Simulation summary

1. clean W(110) vs. a-Si$_{3}$N$_{4}$, σ(NH$_{2}$) = 4.3 nm⁻², σ(NH) = 4.3 nm⁻², initial uptake of Mo(CO)6 after the inhibitor 2,2,6,6-tetramethyl-3,5-heptanedione (enol) (100 Pa; a full layer wherever it stays), at 10 Pa precursor: transition-state theory on rev-vdW-DF2//r2SCAN+rVV10 (no better than guessing on published processes) (remark: this method missed its lab check on sticking probabilities; first steps on ideal surfaces, not a film's selectivity; one patch of a glass that a learned potential made; the slab has a lower form; this approach missed its lab check on selectivity; uptake on W(110) is rough) log10 of the uptake rate on W(110) over that on Si3N4 (150 °C) -4.1, log10 of the uptake rate on W(110) over that on Si3N4 (250 °C) -3.7, log10 of the uptake rate on W(110) over that on Si3N4 (350 °C) -3.4
2. h-boron nitride, Fe in an interstitial position, atoms exchanged with reservoirs of the pure elements: r2SCAN+rVV10 with HSE06 band edges (remark: a lower state may be missing; not checked against measurements) formation energy with Fermi level in mid gap 3.62 eV, most stable charge with Fermi level in mid gap 1 e
3. 4H-silicon carbide, Co incorporated on the Si sublattice, 4H structure, defect on Si_h with net charge -2 and 3 unpaired electrons, carrier scattering not included, 1e20 defects per cm³: HSE06 (partly with r2SCAN force constants) + T-matrix and Boltzmann transport (remark: the same calculation in r2SCAN missed its lab check on dopants that give free carriers; leaves out scattering by the defect's spin or reorientation; from a small supercell, whose images affect the defect strongly) mean phonon-defect scattering rate from the mass change alone (2 THz) 0.094 ns⁻¹, mean phonon-defect scattering rate from the mass change alone (3 THz) 0.56 ns⁻¹, mean phonon-defect scattering rate from the mass change alone (4 THz) 2.3 ns⁻¹, mean phonon-defect scattering rate from the mass change alone (6 THz) 30 ns⁻¹, mean phonon-defect scattering rate from the mass change alone (8 THz) 110 ns⁻¹, mean phonon-defect scattering rate from the mass change alone (12 THz) 49 ns⁻¹
4. Ruddlesden-Popper Sr2TiO4 with 1 La for Sr and 1 Sc for Ti in 4 formula units, lowest arrangement found, stress-free, space group P1, the ideal Ruddlesden-Popper cell's axes a ≤ b: PBEsol on r2SCAN+rVV10 geometries (remark: this method missed its lab check) optical permittivity along a 4.94, optical permittivity along b 4.97, optical permittivity along c 4.75
5. AlN (space group P63mc), Te on N's site at the inversion domain boundary of the type IDB* on (10-10), charge +1: DFT-r2SCAN (remark: not checked against measurements) segregation energy (on the site nearest the fault plane, negative if bound) 0.178 eV, segregation energy (on the lowest site near the fault, negative if bound) -0.115 eV
6. orthorhombic silicon carbodiimide nitride (Si$_{2}$CN$_{4}$) (space group Aea2), As in an interstitial position, at the chemical-potential limit giving the lowest formation energy, Δμ(As) = 0 eV (elemental reference): r2SCAN with HSE06 band edges (remark: a lower state may be missing; not checked against measurements) formation energy with Fermi level at valence band top (charge +1) 1.52 eV, formation energy with Fermi level at valence band top (charge 0) 3.76 eV, formation energy with Fermi level at valence band top (charge -1) 6.71 eV, formation energy with Fermi level at valence band top (charge -2) 11.07 eV, formation energy with Fermi level in mid gap 3.76 eV
7. θ-copper dialuminide (space group I4/mcm), Pt incorporated on the Cu sublattice: DFT-r2SCAN (remark: not checked against measurements) relaxation volume 5.7 Å³, slope of the formation energy with tensile biaxial strain in the (001) plane -36 meV/%, slope of the formation energy with tensile strain under uniaxial stress along [100] -11 meV/%
8. diamond cubic Si (space group Fd-3m), W on Si's site, neutral, 2 unpaired electrons: HSE06 (partly with r2SCAN force constants) + T-matrix and Boltzmann transport (remark: the same calculation in r2SCAN missed its lab check; leaves out scattering by the defect's spin or reorientation; rough, as it's largely extrapolated to long waves; from a small supercell, whose images affect the defect strongly) lattice thermal conductivity at 300 K (1e21 defects/cm³) 16.7 W/(m K)
9. free-standing α-Al$_{2}$O$_{3}$ in the corundum structure (R-3c, (11-20) slab, thickness = 6 cation layers), pristine surface, indexed using lattice parameters 4.8, 4.8 and 13.0 Å: r2SCAN on r2SCAN+rVV10 geometries (remark: not checked against measurements) surface energy (mean of both faces) 2.29 J/m², energy relative to the bulk α (corundum, R-3c) phase 423.4 meV per cation, magnitude of the difference between its faces' vacuum levels 0.00 eV
10. amorphous indium gallium zinc oxide with an atomic ratio of In:Ga:Zn = 1:3:2, O vacancy holding one H (charge 0; as H on metal; the missing O was bonded to 2 Ga and 1 Zn; nearest metals Ga at 1.7 Å, Zn at 2.0 Å, Ga at 2.8 Å, Ga at 3.3 Å and Ga at 3.3 Å): DFT-HSE06 (remark: not checked against measurements; a learned potential made the glass; it may ionize in a larger cell) energy relative to the mean of the two neighbouring charge states (positive if this form is never stable) 0.63 eV
11. net reaction MoCl$_{4}$(gas) + 4 SiH(CH$_{3}$)$_{3}$(gas) → Mo(solid) + 4 SiCl(CH$_{3}$)$_{3}$(gas) + 2 H$_{2}$(gas): rev-vdW-DF2 (remark: this method missed its lab check, putting depositions too far uphill) electronic reaction energy -3.64 eV, reaction free energy with each gas at 1 bar (200 °C) -3.94 eV, reaction free energy with each gas at 1 bar (300 °C) -3.99 eV, reaction free energy with each gas at 1 bar (400 °C) -4.05 eV
12. gas-phase dissociative ionization e⁻ + As(OMe)2 → As(OMe)⁺ + OCH3 + 2 e⁻: ωB97M-V//ωB97X-D3(BJ) (remark: not checked against measurements) thermochemical threshold energy at 0 K 10.95 eV
13. NH$_{2}$ dissociation to NH + H on Ru(0001) with 9.8 preadsorbed NH per nm², cell cross-section 1.02 nm^2: optB88-vdW//rev-vdW-DF2 (remark: the same calculation in rev-vdW-DF2 missed its lab check on clean surfaces' barriers; the layer rearranges into a higher form than its reference, and a lower one may exist; the barrier may be too high, as the path starts above the reactants' lowest state) activation barrier from the adsorbed reactant 1.24 eV
14. gas-phase DEA reaction Sn(O)H + e⁻ → SnO + H⁻: r2SCAN-D4//ωB97X-D3(BJ) (remark: not checked against measurements) thermochemical threshold energy at 0 K 0.26 eV
15. reaction Al(CH3CH(CH3)O)(N(CH3)2)* → Al(N(CH3)2)* + CH3CH(CH3)O* on Al-terminated Al3Ti(110): rev-vdW-DF2 (remark: this method puts whole depositions too far uphill) reaction energy (each species adsorbed separately) 0.66 eV
16. aqueous conversion of [Ba(HO2)(H2O)8]⁺ (capped square antiprismatic, singlet, ligand bound by 1 O, protonated at O) to [Ba(HO2)(H2O)6]⁺ (square antiprismatic, singlet, ligand bound by 1 O and 1 OH, protonated at coordinated O), balanced by liquid water; ligand, in any protonation state: peroxide: ωB97M-V/SMD//B3LYP-D4 with no outer waters (remark: not checked against measurements) standard Gibbs energy change at 25 °C -18.9 kJ/mol
17. half-Heusler MgCuSb, cell and coordinates from the r²SCAN meta-GGA: r2SCAN + spin-orbit coupling product ρλ of resistivity and mean free path (constant mean free path) 64.7 ×10⁻¹⁶ Ω m²
18. antipolar orthorhombic (Pbca) Hf0.5Zr0.5O2 with Er on 6.25% of the cation sites and compensating vacancies on 1.56% of the O sites, stress-free, one quasi-random Hf15Zr15Er2O63 cell: r2SCAN+rVV10 mean Bader charge of Er 2.20 e, mean Bader charge of Hf 2.73 e, mean Bader charge of Zr 2.69 e, mean Bader charge of O -1.36 e
19. β-Si3N4(0001) with 6.0 NH2 and 6.0 NH per nm², band of the symmetric N-H stretch of weakly hydrogen-bonded NH2 bonded to Si (one mode per cell) at the reacting site after the step N-H* + SiMe2(NMe2)2 → N-SiMe2(NMe2)* + HNMe2, 1.5 nm² cell: r2SCAN+rVV10 (remark: the product may have lower forms) mean length of the stretching bonds 1.013 Å, Cartesian force constant between the bond's two atoms (along the bond) 41.1 eV/Å², hydrogen-bond length from H to N 2.29 Å
20. initially bare Cu(100), after adsorbing 7.9 I per nm², reaction 1/2 I2(g) → I(surface), 1.01 nm² cell: r2SCAN+rVV10 (remark: this method missed its lab check; a rebuilt layer, which a real surface needn't reach) mean reaction energy (from zero up to this coverage) -1.72 eV, mean reaction energy (from 3.9 per nm² up to this coverage) -1.13 eV
21. gaseous WOBr, name: bromooxotungsten: ωB97X-D3(BJ) zero-point energy 0.089 eV
22. cubic scandium trialuminide (Al$_{3}$Sc) (space group Pm-3m), Mn incorporated on the Sc sublattice: DFT-r2SCAN relaxation volume (216-site supercell) -6.8 Å³, distance from the defect atom to the nearest Al atom 2.83 Å, Bader charge of the Mn defect atom 0.07 e, local magnetic moment of the Mn defect atom along the cell's 3.48 μB
23. substitutional fluorine impurity (F_O) in an amorphous oxide of In and Zn in the atomic ratio 1:5, at an O site with original bond lengths of 1.96, 1.98 and 2.00 Å (Zn–O) and 2.23 Å (In–O): HISS (remark: a learned potential made the glass; not checked against measurements; one site in one model) reaction energy of filling the O vacancy (negative if favourable) (from ½F2, charge 0 when empty and +1 when filled, Fermi level at the conduction band minimum) -4.65 eV, reaction energy of filling the O vacancy (negative if favourable) (from ½F2, charge +2 when empty and +1 when filled, Fermi level at the conduction band minimum) -5.37 eV
24. Sb in place of one Si atom 5.3 Å below the Si-terminated ZrSi2(021) surface, axes c < a < b: rev-vdW-DF2 (remark: this method missed its lab check on pure metals) substitution energy (Sb taken from gaseous SbH3 minus 3/2 H2, Si returned to solid Si) -0.94 eV